Calculated properties

DFT-r2SCAN run on NiCoMg (No. 74), (013) surface finished: surface energy γ = 1.8 J m-2
DFT-r2SCAN run on pyrite-type PtN2, (201) surface (remark: perhaps lowered by a distortion) finished: surface energy γ = 2.0 J m-2